First-principles data

a free-standing (-111) film of 6 cation layers cut from monoclinic (P21/c) ZrO2, bare, doped with 1 Ba for Zr and 1 O vacancy per 44 Å² cell, dopants in the middle layers
functional: r2SCAN+rVV10
remark: not checked against measurements
mean effective co-ordination number of barium: 6.8
mean barium bond length ⟨d⟩: 2.595 Å
average net Bader charge per Ba atom: 1.55 e
shortest Ba–vacancy distance d(Ba–V_O): 1.41 Å
mean Δ(bond vector) far from dopants: 0.03 Å